Calculated properties

Crystal  Case  Method  Remark  Result
Ir(acac)3(ad) → Ir(CH3C(O)CHC(CH2)O)(acac)2(ad) + H(ad) at the iridium (100) surface  acac: acetylacetonate  harmonic transition-state theory on r2SCAN+rVV10//rev-vdW-DF2  the same calculation in rev-vdW-DF2 missed its lab check on barriers  decadic logarithm of the forward rate coefficient in s⁻¹ at 200 °C 7.6; decadic logarithm of the forward rate coefficient in s⁻¹ at 300 °C 8.5; decadic logarithm of the forward rate coefficient in s⁻¹ at 400 °C 9.2; log10 of the backward rate constant in site⁻¹ s⁻¹ at 300 °C and unit coverages -9.4; log10 γ at 300 °C, γ = reaction probability per gas-surface collision 0.0
splitting of surface-bound H2O2 into surface-bound OOH and H on the rhodium (111) surface already carrying 1.9 cyclopentadienyl ligands per square nanometer  periodic surface cell of 1.57 square nanometres  harmonic transition-state theory on rev-vdW-DF2  this method missed its lab check on clean surfaces' barriers; may be too fast, as any rise to the separated fragments isn't counted; a reactant or product has no intact minimum; further bonds break past the saddle  decadic logarithm of the forward rate coefficient in s⁻¹ at 200 °C 8.9; decadic logarithm of the forward rate coefficient in s⁻¹ at 300 °C 9.6; decadic logarithm of the forward rate coefficient in s⁻¹ at 400 °C 10.1
the reaction Ru(EtCp)(dmpd)* → Ru(dmpd)* + (EtCp)* on Ru(10-15) precovered with 5.9 O per nm²  1.69 nm² cell, dmpd: 2,4-dimethylpentadienyl  harmonic transition-state theory on rev-vdW-DF2  this method missed its lab check on clean surfaces' barriers; the layer rearranges into a higher form than its reference, and a lower one may exist; the barrier may be far too high, as the path may not begin at the reactant's lowest pose; the search may have missed a lower arrangement of the layer; may be too fast, as any rise to the separated fragments isn't counted  decadic logarithm of the forward rate coefficient in s⁻¹ at 200 °C -11.5; decadic logarithm of the forward rate coefficient in s⁻¹ at 300 °C -7.1; decadic logarithm of the forward rate coefficient in s⁻¹ at 400 °C -3.9